DFT results

At the optPBE-vdW level, tetragonal Au1 Ba2 Pd4 Sb3 [P-4m2, No. 115] shows a formation energy of -0.75 eV/atom.
At the DFT-HSE06 level, triclinic Ag2 Cu1 O4 P1 [P1, No. 1] (+1.6% uniaxial deformation along [001], cell otherwise fixed) shows a calculated smallest direct gap of 2.265 eV and a hole mass (harmonic mean over directions) of 2.527 m_e.
According to DFT-r2SCAN, monoclinic Ge3 Pb1 S1 Se3 [Cm, No. 8] (remark: doubtful: it relaxed to a cell whose proportions differ from the given one's by over 8%) has a lowest optical phonon at the zone centre (negative if imaginary) of 52.31 cm⁻¹.
According to SevenNet-l3i5 (machine-learned potential), monoclinic Be1 Pb2 Sn1 Te4 [P2/m, No. 10] has a bulk modulus of 37 GPa.
At the vdW-DF-C09 level, orthorhombic Ga1 Rh1 Zr1 [Pnma, No. 62] shows a formation energy of -0.79 eV/atom.
According to MACE-MPA-0 (machine-learned potential), trigonal Mg1 Pb1 Sn1 Te3 [P3m1, No. 156] has an elastic constant C44 of 29.58 GPa, a Poisson's ratio (Hill average) of 0.277, a longitudinal speed of sound in a polycrystal of 3.273 km/s, a transverse speed of sound in a polycrystal of 1.819 km/s and an elastic Debye temperature of 190.5 K.
According to PBE0, hexagonal diamond silicon [P63/mmc, No. 194] has a calculated smallest direct gap of 2.342 eV. When Si (Fd-3m) is measured, the smallest direct gap is 3.5 eV (298 K, at zone centre).
According to SevenNet-0 (machine-learned potential), monoclinic Ta2 Ti5 [C2/m, No. 12] (remark: without LO-TO splitting) has a highest zone-center phonon frequency of 149 cm-1.
At the rSCAN level, rock-salt cadmium selenide (strained +1.8% in shear between [110] and [001]) (remark: doubtful: the average over energy may be far from the value at the Fermi level itself, and can even change the other way) shows a density of states within about 0.2 eV of the Fermi level of 0.172 states/eV per atom.
According to DFT-r2SCAN, orthorhombic In5 N2 Sb3 [Imm2, No. 44] (+1.6% [010] uniaxial strain) has a volume of 23.7 Å³/atom.
According to DFT-PBEsol, tetragonal Al4 Co2 Ni1 Ru1 [P4/mmm, No. 123] has a lowest optical phonon at the zone centre (negative if imaginary) of 159.9 cm⁻¹.
At the SCAN+rVV10 level, monoclinic strontium pyroniobate [C2/m, No. 12] shows a formation energy of -3.21 eV/atom.
According to SevenNet-l3i5 (machine-learned potential), cubic mercurous fluoride [Fm-3m, No. 225] (remark: doubtful: it includes the strain energy of another functional's geometry) has an energy relative to the I4/mmm structure of 298.1 meV/atom.
At the mBEEF level, TaCoSi [F-43m] shows a hole mass (harmonic mean over directions) of 0.633 m_e and an energy relative to the Pnma structure of 56.15 meV/atom.
According to DFT-HSE06, hexagonal Cu4 La1 Mg2 Sm1 [P-6m2, No. 187] (-0.5% [0001] uniaxial strain) has a net magnetic moment of 0.77 μB/atom.
At the DFT-r2SCAN level, hexagonal Hf1 Mg1 Te2 [P63/mmc, No. 194] shows a density of states within about 0.2 eV of the Fermi level of 0.025 states/eV per atom, a shear modulus (Hill average) of 37.63 GPa, a Young's modulus (Hill average) of 95.96 GPa, an elastic constant C11 of 108.0 GPa, an elastic constant C12 of 40.80 GPa and an elastic constant C13 of 56.05 GPa.
According to DFT-HSE06, BaSrHfS4 [Cmmm] (+1% biaxial strain in the (001) plane) has a calculated smallest direct gap of 1.567 eV, an energy relative to the unstrained cell of 1.750 meV/atom and a mean in-plane stress, positive in tension of 1.034 GPa.
At the PET-OMat-S (machine-learned potential) level, monoclinic Co1 S3 Sb1 [C2/m, No. 12] (remark: doubtful: it includes the strain energy of another functional's geometry) shows a formation energy of -0.15 eV/atom.
According to HSEsol, tetragonal lutetium disilicide [I41/amd, No. 141] has a calculated band gap of 0.00 eV.
At the LAK level, Cs3NaTe4 [Immm] (+0.8% uniaxial strain along [001]) shows a calculated smallest direct gap of 1.196 eV.
According to SevenNet-0 (machine-learned potential), tetragonal Mn2 Si1 V1 [P4/mmm, No. 123] has a volume of 11.5 Å³/atom.
At the HSE12 level, Na4BaAs2 [R-3m] (+3% biaxial strain in the (10-10) plane) shows a calculated band gap of 1.20 eV.
At the DFT-HSE06 level, MgGeAs2 [I-42d] (+2.4% biaxial strain in the (100) plane, other dimensions held) shows a calculated band gap of 1.25 eV.
At the CHGNet 0.3.0 (machine-learned potential) level, triclinic Ca1 Mn2 Nb1 O6 [P1, No. 1] shows a lowest optical phonon at the zone centre (negative if imaginary) of 115.5 cm⁻¹.
At the PET-OMat-S (machine-learned potential) level, orthorhombic Fe1 Ni1 Pt1 Si3 [Pmm2, No. 25] shows a lowest optical phonon at the zone centre (negative if imaginary) of 106.6 cm⁻¹.
At the r2SCAN+D3(BJ) level, orthorhombic Bi1 F5 N2 [Immm, No. 71] shows a mean electron effective mass of 1.50 m_e.
According to DFT (LDA), tetragonal Mn6 N2 Sn1 Zn1 [P4/mmm, No. 123] has a formation energy of -0.37 eV/atom.
At the GAM level, Na2AgCl [Cmcm] shows a density of states within about 0.2 eV of the Fermi level of 0.169 states/eV per atom.
At the DFT-r2SCAN level, tetragonal Ag2 Cu1 P1 Te4 [I-4, No. 82] shows a lattice constant a of 6.301 Å, a lattice constant c of 11.58 Å, a density of 5.929 g/cm³ and a mean distance to the nearest neighbour of 2.595 Å.
At the DFT-PBEsol level, rhombohedral Au1 N2 Nb1 [R-3m, No. 166] shows a volume of 13.1 Å³/atom.
At the DD-r2SCANH level, rhombohedral As7 B3 Ga4 [R3, No. 146] shows a calculated band gap of 1.77 eV.
According to revTPSS, orthorhombic Cu1 Ir1 Nb1 Ru1 [Pmmm, No. 47] (under biaxial strain of +1.2% in the (001) plane) has a volume of 14.3 Å³/atom.